DFT results

We ran r2SCAN+rVV10 on cobalt at the arsenic position (Co_As) in alpha-arsenic triselenide (occupying 4e with 3 Se neighbours at an average 2.42 Å) and found that its Bader charge of the Co atom in charge state -1 is 0.75 e.